Simulation summary

the reaction Rh(EtCp)(cod)* → Rh(cyclo[C(CHCH3)CHCHCHCH])(cod)* + H* on Rh(111) precovered with 10.2 H per nm² (1.57 nm² cell, cod: 1,5-cyclooctadiene) was studied in rev-vdW-DF2 (remark: this method missed its lab check on clean surfaces' barriers), where its reaction barrier measured from the adsorbed reactant equals 0.39 eV and its ΔEa,app (covered − clean), with gas-phase reference states equals 0.23 eV. Within RPBE//rev-vdW-DF2, the bond-breaking step Ir(CH2CHCH2)(CO)3* → Ir(CH2CCH2)(CO)3* + hydrogen adatom on iridium (211) with a preadsorbed CH2CHCH2 density of 2.2 nm⁻² (periodic surface cell of 1.82 square nanometres) (remark: it may split as it lands) is found to have a reaction barrier measured from the adsorbed reactant of 0.85 eV. Si2Cl6(ads) → 2 SiCl3(ads) on CoSi2(111) (Si-terminated) with a preadsorbed Cl coverage of 8.1 nm⁻² (periodic surface cell of 1.12 square nanometres) was studied in r²SCAN+rVV10//rev-vdW-DF2 (remark: the same calculation in rev-vdW-DF2 missed its lab check on clean surfaces' barriers; the surface itself rearranges; the barrier may be too high, as the path starts above the reactants' lowest state; the layer rearranges into a higher form than its reference, and a lower one may exist; only an estimate, as no saddle converged; further bonds break past the saddle), where its reaction barrier measured from the adsorbed reactant equals 6.16 eV. the reaction C2H2* → 2 CH* on Sc/Si-terminated ScSi(010) (axes c < a < b) was studied in optB88-vdW//rev-vdW-DF2 (remark: the same calculation in rev-vdW-DF2 missed its lab check), where its reaction barrier measured from the adsorbed reactant equals 1.31 eV and its saddle-point energy with respect to the gaseous reactant equals -0.73 eV. Within rev-vdW-DF2, the reaction CH2C(CH2)N* → CH2CN* + CH2* on Ni/Si-terminated NiSi(111) precovered with 2.6 Ni per nm² (1.16 nm² cell) (remark: this method missed its lab check on clean surfaces' barriers; the barrier may be too low, as DFT didn't follow the whole path) is found to have a reaction barrier measured from the adsorbed reactant of 1.55 eV, a reverse activation energy relative to the separately adsorbed products of 1.31 eV and a ΔEa,app (covered − clean), with gas-phase reference states of 0.39 eV. Within rev-vdW-DF2, the reaction MoO2Br2* → MoOBr2* + O* on Mo(321) precovered with 7.2 CO per nm² (1.11 nm² cell) (remark: this method missed its lab check on clean surfaces' barriers; the layer rearranges into a higher form than its reference, and a lower one may exist; it may split as it lands) is found to have a reaction barrier measured from the adsorbed reactant of 0.57 eV. Within optB88-vdW//rev-vdW-DF2, CH3NH2* → CH3NH* + H* on the Al-terminated D0₂₃ ZrAl3(110) surface (remark: the same calculation in rev-vdW-DF2 missed its lab check; a stray imaginary mode, so a lower structure may lie near) is found to have a reaction barrier measured from the adsorbed reactant of 1.06 eV and a saddle-point energy with respect to the gaseous reactant of -0.10 eV. Within r²SCAN+rVV10//rev-vdW-DF2, the reaction Si2H6* → SiH3SiH2* + H* on Ru(0001) precovered with 11.8 F per nm² (1.02 nm² cell) (remark: the same calculation in rev-vdW-DF2 missed its lab check on clean surfaces' barriers; it may split as it lands; the barrier may be too high, as the path starts above the reactants' lowest state; an earlier saddle may be higher) is found to have a reaction barrier measured from the adsorbed reactant of 0.33 eV. the elementary step CHCHCHCC* → C2H2* + CHCC* on HfN(100) with mixed Hf/N termination was studied in optB88-vdW//rev-vdW-DF2 (remark: the same calculation in rev-vdW-DF2 missed its lab check), where its reaction barrier measured from the adsorbed reactant equals 1.15 eV. scission of surface-bound OC(O)CC(O)O into surface-bound CC(O)O and CO2 on Pt(111) was studied in r²SCAN+rVV10//rev-vdW-DF2 (remark: the same calculation in rev-vdW-DF2 missed its lab check), where its reaction barrier measured from the adsorbed reactant equals 0.77 eV. Within RPBE//rev-vdW-DF2, the reaction Si3H8* → SiH3SiH2* + SiH3* on Si-terminated TaSi2(10-12) precovered with 7.9 CH3 per nm² (1.53 nm² cell) (remark: the surface itself rearranges; the layer rearranges into a lower form than its reference; an adsorbed state may be short-lived; it may split as it lands; the layer has a lower arrangement that the search missed; counts from the reactant's rearranged layer; the top may be too high, as its layer is in a higher form than the reactant's; further bonds break past the saddle; the reactant is unbound in this method, so this means little) is found to have a reaction barrier measured from the adsorbed reactant of 2.27 eV. the dissociation of Al(N(CH3)2)(Me-amd)* into Al(Me-amd)* and N(CH3)2* on Al/Ru-terminated RuAl(110) (Me-amd: N,N'-dimethylacetamidinate) was studied in r²SCAN+rVV10//rev-vdW-DF2 (remark: the same calculation in rev-vdW-DF2 missed its lab check; the slab's lower magnetic state isn't used), where its reaction barrier measured from the adsorbed reactant equals 0.76 eV. the reaction NiCpN* → Ni(Cp)* + N* on Al-terminated NiAl(100) was studied in optB88-vdW//rev-vdW-DF2 (remark: the same calculation in rev-vdW-DF2 missed its lab check), where its reaction barrier measured from the adsorbed reactant equals 0.46 eV. Within optB88-vdW//rev-vdW-DF2, Si3H8* → SiH3SiH2* + SiH3* on Si-terminated NbSi2(10-12) with 13.7 preadsorbed Si atoms/nm² (periodic surface cell of 1.53 square nanometres) (remark: the same calculation in rev-vdW-DF2 missed its lab check on clean surfaces' barriers; the layer has a lower arrangement that the search missed) is found to have a reaction barrier measured from the adsorbed reactant of 0.94 eV, a reverse activation energy relative to the separately adsorbed products of 2.06 eV and a saddle-point energy with respect to the gaseous reactant of 0.23 eV. Within r²SCAN+rVV10//rev-vdW-DF2, the reaction Al(CH3CH(CH2)CH3)Cl* → Al(CH3CH(CH2)CH3)* + Cl* on Al/Cu-terminated η2-CuAl(001) (axes b < c < a) (remark: the same calculation in rev-vdW-DF2 missed its lab check) is found to have a reaction barrier measured from the adsorbed reactant of 0.68 eV.